Computed values

CuCo₃TaTi (R3m, rhombohedral), Nb_Ti, 1/4 substitution / GGA-PBEsol / density of states within about 0.4 eV of the Fermi level 1.329 states/eV per atom
Ru6NiCu2Al5 (P4mm) / PBEsol+SOC / density of states within about 0.4 eV of the Fermi level 0.918 states/eV per atom